Computed values

crystal, space group, theory, remark, density [g/cm³], lattice constant a [Å], lattice constant c [Å]
TaSSe, "R3m, rhombohedral", r²SCAN+D3(BJ), doubtful, 7.787, 3.383, 18.85